compound  space group  functional  remark  ΔH_mix relative to NiSi (Pnma) and PtSi (Pnma) [meV atom⁻¹]
nickel platinum silicide (NiPt3Si4)  Pm  optB86b-vdW  doubtful: it includes the strain energy of another functional's geometry  -1.094